Computed values

DFT-r2SCAN predicts that Cu6GaO8 (Fm-3m) has a 400–700 nm absorption cross section per volume of a sphere in water in the small-particle limit of 14 μm²/μm³ and a 700–1350 nm absorption cross section per volume of a sphere in water in the small-particle limit of 10 μm²/μm³. DFT-r2SCAN predicts that Nb5PdPt4 (P4/mmm) has a D(E_F) of 0.60 per eV per atom.